N substituting for S (site 2 of 2) in SeS in P212121 (1 in 16) was studied in HSE06+D3(BJ), where its substitution energy equals 2.7 eV.

Within r2SCAN+SOC, substitutional Sn on the In site (SnIn) in LaInAl in P31m, no. 157 (1/9 substitution) (remark: doubtful: it includes the strain energy of another functional's geometry) is found to have a substitution energy of -0.1 eV.

Substitutional Bi on the Zr site (BiZr) in ZrS3 in P21/m, no. 11 (1/8 substitution) was studied in HSE06+D3(BJ), where its substitution energy equals 6.1 eV.

Substitutional Hg on the Al site (HgAl) (site 3 of 3) in La2CoAl8 in Cmmm, no. 65 (1/24 substitution) was studied in r2SCAN meta-GGA, where its substitution energy equals 0.7 eV.

Substitutional In on the Au site (InAu) (site 1 of 3) in Ba2Au4Sn3Sb in C222, no. 21 (1/12 substitution) was studied in r2SCAN meta-GGA (remark: doubtful), where its substitution energy equals 0.1 eV.

Within PET-OMat-S (machine-learned potential), substitutional Sb on the Hg site (SbHg) (site 4 of 4) in Hg7STe6 in I-4m2, no. 119 (1/14 substitution) is found to have a substitution energy of 0.9 eV.

Substitutional Ni on the Cr site (NiCr) (site 2 of 3) in Cr5B6 in Cmmm, no. 65 (1/20 substitution) was studied in rev-vdW-DF2 (remark: doubtful: it includes the strain energy of another functional's geometry), where its substitution energy equals 0.9 eV.

Within HSE06 hybrid DFT, substitutional Ag on the Si site (AgSi) in C54-TiSi2 (1/24 substitution) is found to have a substitution energy of 2.6 eV.

Substitutional Mg on the Ag site (MgAg) in RbAgHgSe2 in C2/m, no. 12 (1/6 substitution) was studied in r2SCAN meta-GGA, where its substitution energy equals -1.6 eV.

Mn substituting for Fe in FeCo5 in P-62m (1 in 6) was studied in BEEF-vdW (remark: doubtful: it includes the strain energy of another functional's geometry), where its substitution energy equals 0.4 eV.

Substitutional Ga on the Al site (GaAl) (site 3 of 6) in ordered AlAs0.75Sb0.25 in Cm, no. 8 (1/24 substitution) was studied in MACE-MPA-0+D3(BJ) (machine-learned potential), where its substitution energy equals 0.2 eV.

Within r2SCAN meta-GGA, substitutional Sn on the In site (SnIn) (site 3 of 5) in In5N3P2 in Cm, no. 8 (1/15 substitution) is found to have a substitution energy of 0.5 eV.

Within SevenNet-0 (machine-learned potential), substitutional N on the O site (NO) in La2Cd2PSbO2 in P4mm, no. 99 (1/8 substitution) is found to have a substitution energy of 3.9 eV.

Cu substituting for Cd in chalcopyrite CdSnAs2 in I-42d (1 in 8) was studied in SCAN+rVV10, where its substitution energy equals 0.8 eV.

Substitutional Sn on the Al site (SnAl) in ordered In0.25Ga0.25Al0.5N in I-42m, no. 121 (1/8 substitution) was studied in SOGGA (remark: doubtful: it includes the strain energy of another functional's geometry), where its substitution energy equals 3.9 eV.

Substitutional Zn on the Al site (ZnAl) (site 3 of 4) in NbMoCoAl9 in P312, no. 149 (1/27 substitution) was studied in DFT-LDA (remark: doubtful: it includes the strain energy of another functional's geometry), where its substitution energy equals 0.7 eV.

Substitutional In on the Au site (InAu) in TiAu4 in C2/m, no. 12 (1/24 substitution) was studied in WC (remark: doubtful: it includes the strain energy of another functional's geometry), where its substitution energy equals 0.6 eV.

Within rVV10, substitutional Be on the Sb site (BeSb) in tetradymite-type Sb2SeTe2 (1/14 substitution) (remark: doubtful) is found to have a substitution energy of 0.7 eV.

Within mBEEF, substitutional Al on the Mg site (AlMg) in MgNiAu6 in P4/mmm, no. 123 (1/4 substitution) (remark: doubtful: the cell isn't fully relaxed) is found to have a substitution energy of 0.6 eV.

Substitutional Cu on the Pd site (CuPd) (site 2 of 2) in NaPd3Ge2 in Imma, no. 74 (1/18 substitution) was studied in SevenNet-0 (machine-learned potential), where its substitution energy equals 0.8 eV.

Bi substituting for Se (site 1 of 2) in BeCdSe2 in Pna21 (1 in 16) was studied in DFT (PBEsol), where its substitution energy equals 3.2 eV.

Substitutional Ta on the Cu site (TaCu) in chalcopyrite CuInS2 (1/8 substitution) was studied in OFR2 (remark: doubtful: it includes the strain energy of another functional's geometry), where its substitution energy equals 2.7 eV.

Substitutional S on the Cl site (SCl) in Cu2Te2O5Cl2 in P-4, no. 81 (1/8 substitution) was studied in SevenNet-l3i5 (machine-learned potential) (remark: not the ground state), where its substitution energy equals 1.7 eV.

Within HSE06 hybrid DFT, W substituting for Mo in Mo3Al2C in P4132 (1 in 12) (remark: doubtful: the cell isn't fully relaxed) is found to have a substitution energy of 0.2 eV.